First-principles data

compound  symmetry  case  method  substitution energy [eV]
Zn2Ta3N  P4_132, No. 213  Ta-site Zr (ZrTa), substitution level 1/12  DFT-r2SCAN  -0.23